{"formula": "Ta6ReTc", "sg": "I4/mmm", "xc": "DFT-r2SCAN", "ρλ product along the least favorable axis [×10⁻¹⁶ Ω m²]": 12.5}
{"formula": "Mg2Ag3Ge", "sg": "P63/mmc", "xc": "DFT-r2SCAN", "ρλ product along the least favorable axis [×10⁻¹⁶ Ω m²]": 25.1}
{"formula": "BaAg2GaS4", "sg": "I222", "xc": "DFT-r2SCAN", "ρλ product along the least favorable axis [×10⁻¹⁶ Ω m²]": 48.8}
{"formula": "La6CoRh2Ir", "sg": "R3", "xc": "DFT-r2SCAN", "ρλ product along the least favorable axis [×10⁻¹⁶ Ω m²]": 36.0}